{"compound": "α-cristobalite SiO2(101) slab with 4.9 single Si–OH groups per square nanometer of surface", "system": "reaction Ta-O-H* + SiCl4 → Ta-O-SiCl3* + HCl (next cycle's ligand exchange; following O-H* + TaCl5 → O-TaCl4* + HCl and then O-TaCl4* + H2O → O-TaCl3(OH)* + HCl and then O-TaCl3(OH)* + H2O → O-TaCl2(OH)2* + HCl and then O-TaCl2(OH)2* + H2O → O-TaCl(OH)3* + HCl and then O-TaCl(OH)3* + H2O → O-Ta(OH)4* + HCl; the grafted Ta is bonded to one O and one OH of the surface), computational cell spanning 1.63 nm^2", "method": "RPBE//r²SCAN+rVV10", "remark": "not checked against measurements", "adsorption energy prior to reaction (negative values indicate binding) [eV]": 0.64, "overall reaction energy ΔE (isolated reactants → isolated products) [eV]": 0.24, "energy of reaction ΔEr at the most favourable site studied (reactants and products both separated) [eV]": -0.02, "ΔE_rxn from separated reactants to products still adsorbed on the surface [eV]": 0.35, "energy change on desorption of the product molecule (adsorbed → gas) [eV]": -0.11}